## Si2 adsorbed on the Al-terminated θ-CuAl2(001) surface
rev-vdW-DF2 results
remark: some starts fell apart, so it may be short-lived
shortest interfacial Si–Al bond, adsorbate Si to surface Al: 2.52 Å
shortest interfacial Si–Cu bond, adsorbate Si to surface Cu: 2.45 Å
intra-adsorbate Si–Si bond length: 2.49 Å